Task: estimate the rev-vdW-DF2 result for an ordered monolayer of the phosphonic acid C18H39O3P (R-PO(OH)2 → RPO3H* + ½ H2, R = octadecyl) on clean Cu(110) (4.46 molecules per nm², 2 per cell) (remark: this kind of calculation missed its lab check; such changes were mostly too negative; a thicker slab binds a little more weakly).
Answer: Φ_coated − Φ_uncoated -0.48 eV

Q: What does r2SCAN meta-GGA give for As on Te's site next to P on Te's site in zinc-blende CdTe (F-43m) (charge +2) (remark: such values missed their lab check, which had only other elements)?
A: The Te 3d BE(defective) − BE(pristine), initial state only, single atom, higher-valued of 2 kinds of site at 5.7 Å from the defect centre is 0.39 eV, the initial-state Cd 3d BE shift vs. pristine bulk (one atom, 5.7 Å from defect center) is 0.79 eV, the initial-state Te 3d BE shift vs. pristine bulk (one atom, 5.8 Å from defect center) is 0.52 eV, the initial-state Cd 3d BE shift vs. pristine bulk (one atom, 5.8 Å from defect center) is 0.81 eV and the initial-state Te 3d BE shift vs. pristine bulk (one atom, 6.4 Å from defect center) is 0.54 eV.

Task: estimate the r2SCAN meta-GGA result for zirconium at the [1-10] tilt Σ11 (113) symmetric coincidence-site-lattice grain boundary in FCC Rh (one solute atom per 0.84 nm²) (remark: not checked against measurements).
Answer: energy change on moving the solute from a substitutional site in bulk Rh to the free-surface site where cleavage leaves it -0.31 eV

Task: estimate the r²SCAN+rVV10 result for the band of the skeletal bend at CH bonded to two C and N (mixed with the skeletal bend at N bonded to two C and Ru; rock of CH3 bonded to C; the 3rd highest in wavenumber of 3 such; one mode per cell) at the reacting site after the step SiH3(NiPr2) → SiH3* + NiPr2* on bare Ru(0001) (1.0 nm² cell) (remark: the product may have lower forms).
Answer: relative weight of the specified vibration in the band 45 %

Task: estimate the LAK ΔSCF on r²SCAN geometries result for an In atom (neighbours O at 2.05, 2.07, 2.13, 2.16 and 2.17 Å; nearest metal Ga at 3.07 Å) in amorphous indium gallium zinc oxide with an atomic ratio of In:Ga:Zn = 1:3:6 (defect-free, quenched sample 8) (remark: not checked against measurements; a learned potential made the glass).
Answer: In 3d BE shift vs. mean In BE of the defect-free film -0.31 eV

Task: estimate the rev-vdW-DF2 result for the Al(CH3CH(CH2)CH3)2(EtCp) adsorbate on the Al/Ru-terminated RuAl(110) surface (remark: this method missed its lab check; an adsorbate's ring lies on the surface, and has nearly left its metal; some starts fell apart, so it may be short-lived).
Answer: binding energy to the surface (negative if bound) -3.56 eV and reaction energy of formation from solid aluminum, gaseous CH4 and gaseous H2 8.49 eV

Q: What does r2SCAN meta-GGA give for an O atom (bonded to 1 In and 2 Ga; 2.31 Å from the defect) at an O vacancy holding one H (charge -1; as H on metal; the missing O was bonded to 1 In and 2 Ga; nearest metals Ga at 1.9 Å, In at 2.0 Å, Ga at 2.5 Å, Zn at 2.7 Å and In at 3.1 Å) in amorphous indium gallium zinc oxide with an atomic ratio of In:Ga:Zn = 1:2:1 (remark: such values missed their lab check; a learned potential made the glass; metals trap two of the electrons, and in HSE06 such forms are almost never as stable as charge +1; includes a lasting rearrangement of the glass)?
A: The ¹⁷O NMR quadrupolar coupling parameter C_Q is 6.21 MHz and the electric field gradient asymmetry parameter is 0.28.

Task: estimate the LAK with a full core hole on r²SCAN geometries result for an O atom (neighbours Ga at 1.81 Å (which has 4 O), Ga at 1.84 Å (4 O), Ga at 2.16 Å (5 O)) in amorphous Ga2O3 (defect-free, quenched sample 7, 1 eV broadening, energy scale calibrated to ZnO's measured peak) (remark: not checked against measurements; a learned potential made the glass).
Answer: absolute height of the 1st of 3 peaks in the oxygen K-edge absorption spectrum 1.00 Mb, σ_peak (O K-edge, 2nd of 3 peaks) 0.88 Mb and peak absorption cross section σ_peak at the oxygen K edge (3rd peak out of 3) 0.44 Mb

Task: estimate the HSE06 hybrid DFT result for an O interstitial defect near the SiO2–GaN(1-100) interface (5.4 Å into the GaN from interface 1, bonded to 4 Ga at charge +2, bonded to 1 Ga + 1 N at charge 0) (remark: one site in one model; includes a wider rearrangement of the stack; the defect moves or rebonds away from this site; this method missed its lab check).
Answer: effective electron correlation energy, U_eff, of the defect in charge state +1 0.20 eV

Task: estimate the HSE06 on r²SCAN geometries result for a Ga atom (neighbours O at 1.86, 1.91 and 1.96 Å; nearest metal In at 3.08 Å; 1.82 Å from the defect) with the most spin in its sphere at an O vacancy with one H 3.7 Å away (charge 0; as H on metal; the missing O was bonded to 3 Ga; the metals nearest to the vacant site are Ga at 1.8 Å, Ga at 1.9 Å, In at 2.7 Å, Ga at 2.9 Å and Ga at 3.8 Å) in In-Ga-O in the amorphous phase (In:Ga at. ratio 1:2) (remark: not checked against measurements; a learned potential made the glass; this method's Ga and In couplings were 30 to 70% too small in two measured radicals; the isotropic part lacks core polarization; this form is never the stable one in HSE06).
Answer: isotropic ⁶⁹Ga hyperfine interaction A_iso 2678 MHz, principal ⁶⁹Ga hyperfine coupling constant of smallest magnitude 2612 MHz, ⁶⁹Ga HFC tensor principal value of intermediate magnitude 2613 MHz and principal ⁶⁹Ga hyperfine coupling constant of largest magnitude 2810 MHz

Task: estimate the optB86b-vdW result for a bilayer of boron phosphide on MoSSe (S-Mo-Se from the bottom) sliding from AbA Ba to AbA Cb stacking (sites lettered from the bottom, anions in capitals, strained to a common lattice) (remark: not checked against measurements).
Answer: in-plane lattice parameter a 3.218 Å, shift in the vacuum electrostatic potential step, Δ(V_above − V_below) 86.3 mV and switchable P_2D (half the absolute change in vertical dipole per area) 0.382 pC/m

Task: estimate the PBEsol on HSE06 geometries result for aluminum replacing yttrium in cubic yttrium oxide (No. 206) (charge -1, spin 1/2, on the Y site with 6 O at a mean 2.28 Å, about C1 symmetry, nucleus: Al with 4 O at 1.85 to 1.89 Å, part of the defect, 3.64 Å from the atom with the most spin) (remark: the isotropic part lacks core polarization).
Answer: isotropic hyperfine parameter a for ²⁷Al 27.3 MHz and ²⁷Al dipolar hyperfine coupling b (A_∥ = a_iso + 2b) 0.46 MHz

Q: What does r²SCAN on r²SCAN+rVV10 geometries give for a surface O atom (bonded to H and Zr, and to Si of the adsorbate; 0.1 Å above the adsorbate-free surface's top heavy atom) beside intact adsorbed Si2H6 on (-111)-oriented monoclinic ZrO2 after surface hydroxylation (4.5 × 10¹⁴ OH/cm² in bridging sites) (coverage 0.75 per nm²) (remark: a bond of the surface opens)?
A: The net Bader charge of the oxygen atom in the ground state is -1.43 e and the Bader charge on core-ionised O, counting the hole's positive charge is -0.89 e.

Q: What does RPBE//rev-vdW-DF2 give for the reaction Al(CH3)3* → Al(CH3)2* + CH3* on Al-terminated γ-TiAl(110) precovered with 4.4 N(CH3)2 per nm² (1.37 nm² cell) (remark: the saddle has no imaginary mode on a rigid slab; the layer rearranges into a higher form than its reference, and a lower one may exist)?
A: The saddle-point energy with respect to the gaseous reactant is 2.76 eV.

Q: What does rev-vdW-DF2 give for I substituting for one Si atom at a depth of 4.5 Å in Mo/Si-terminated tetragonal MoSi2(110)?
A: The height of I relative to the top atomic plane of the clean surface is -4.49 Å, the shift of I from its lattice site is 0.06 Å, the distance between I and the closest Mo atom is 2.64 Å, the distance between I and the closest Si atom is 2.75 Å, the Bader charge on I is -0.29 e and the maximum host-atom displacement Δr_max is 0.25 Å.

Q: What does optB86b-vdW on r²SCAN geometries give for vacancy-assisted gallium migration in trinickel silicide (No. 221) (on Ni's site, paired with a vacancy of Ni) (remark: not checked against measurements)?
A: The binding energy of the solute–vacancy pair (positive values mean binding) is 0.21 eV.